When strontium metatantalate [C2/m] ((100) in-plane biaxial strain of +1%) is calculated with BEEF-vdW, the mean electron mass is 1.22 electron masses.

When C<sub>4</sub>H<sub>8</sub>Cl<sub>2</sub>N<sub>8</sub>Zn [P2<sub>1</sub>/c] (at 6 GPa) is calculated with DFT-LDA, the mean electron mass is 2.01 electron masses.

When triple perovskite barium nickel niobate (-1.5% strain applied along the [11-20] axis) is calculated with r²SCAN (remark: doubtful), the mean electron mass is 1.23 electron masses.

When Al5 B2 Ga1 N8 [P3m1] is calculated with GGA-PBEsol, the mean electron mass is 0.40 electron masses.

We ran GGA-PBEsol on Al1 Ga1 N4 Sc2 [Pm] (at 10 GPa) and found that its mean electron mass is 0.61 electron masses.

When Bi1 Ge2 Sc1 Te5 [P3m1] is calculated with GLLB-SC, the mean electron mass is 0.29 electron masses.

We ran r²SCAN on Li2 Mg1 S4 Sn1 [Pc] and found that its mean electron mass is 0.49 electron masses.

We ran HSE on Ag2 Mg1 Si1 Te4 [I-42m] (uniaxial strain ∥ [110]: -1.5%, transverse dimensions constant) and found that its mean electron mass is 0.16 electron masses.

We ran r²SCAN on Cu1 Fe2 I1 O6 [R3] (remark: not the ground state; doubtful) and found that its mean electron mass is 2.39 electron masses.

When Al2 C1 Lu1 N1 O1 [R-3m] is calculated with r²SCAN, the mean electron mass is 0.36 electron masses.

When CsKI2O6 [Pm] (+1.5% biaxial strain in the (001) plane) is calculated with vdW-DF-cx, the mean electron mass is 0.66 electron masses.

When antimony trisulfide [R-3c] (at 0.5 GPa) is calculated with r²SCAN, the mean electron mass is 0.27 electron masses.

When C<sub>2</sub>H<sub>9</sub>N<sub>4</sub>O<sub>4</sub>As [Cc] is calculated with rVV10, the mean electron mass is 1.86 electron masses.

In the lab, unstrained SiC (phase not stated) shows an electron mass of 0.6 m_e (mean value). When 36H-silicon carbide ((0001) in-plane biaxial strain of -1.5%) is calculated with HSE, the mean electron mass is 0.51 electron masses.

When Ag2 Cd1 Ga2 S8 Zn3 [P1] (-3% strain applied along the [010] axis) is calculated with GGA-PBEsol, the mean electron mass is 0.15 electron masses.

We ran SCAN on Y2Si2O7 [Fd-3m] (-0.5% uniaxial strain along [110]) (remark: doubtful) and found that its mean electron mass is 1.30 electron masses.

When Al1 B1 Ba1 F2 O3 [P6<sub>3</sub>/m] (at 4 GPa) is calculated with GGA-PBEsol, the mean electron mass is 0.45 electron masses.

When F1 K3 Te1 [Pm-3m] is calculated with PBEsol+D3(BJ), the mean electron mass is 0.27 electron masses.

When C7H3ClN2O2 [P-1] (at 3 GPa) is calculated with r²SCAN+D3(BJ) (remark: doubtful), the mean electron mass is 5.35 electron masses.

When O6 Pb1 Sr2 Zr1 [C2/m] is calculated with HSE, the mean electron mass is 0.39 electron masses.

We ran r²SCAN on Ba2 Nb1 O6 Tl1 [C2/m] and found that its mean electron mass is 0.33 electron masses.

We ran AK13 on Ga2AlB2As5 [Cm] (+0.5% biaxial strain in the (010) plane) (remark: doubtful) and found that its mean electron mass is 0.28 electron masses.

When Ca2 S1 Sb2 Sr2 [I4/mmm] is calculated with r²SCAN, the mean electron mass is 0.28 electron masses.

We ran r²SCAN on Au1 O2 Sc1 [R-3m] and found that its mean electron mass is 0.63 electron masses.

We ran HSE on C<sub>6</sub>H<sub>16</sub>I<sub>2</sub>N<sub>2</sub>Pd [C2/c] and found that its mean electron mass is 1.14 electron masses.

We ran GGA-PBEsol on Ba3 Ge1 O4 [P4/mmm] and found that its mean electron mass is 0.30 electron masses.

When As1 Br1 Cl2 Hg3 [Pm] is calculated with GGA-PBEsol (remark: doubtful: the gap is so narrow that the bands may be inverted), the mean electron mass is 0.07 electron masses.

We ran HSE on Mg1 Pb2 S3 [I4/mmm] (remark: doubtful) and found that its mean electron mass is 0.30 electron masses.

When palmierite-type Ba<sub>3</sub>Nb<sub>2</sub>O<sub>8</sub> ((0001) in-plane biaxial strain of +0.5%) is calculated with revTPSS, the mean electron mass is 0.43 electron masses.

We ran mBJ on Cd8S6TeSe [Pm] (on the lattice of Hg8S6TeSe) and found that its mean electron mass is 0.22 electron masses.

We ran r²SCAN on Cu2HgSiS2TeSe [P1] (-1.5% biaxial strain in the (001) plane) and found that its mean electron mass is 0.12 electron masses.

We ran GGA-PBEsol on KHF2 [P63/mmc] and found that its mean electron mass is 0.64 electron masses.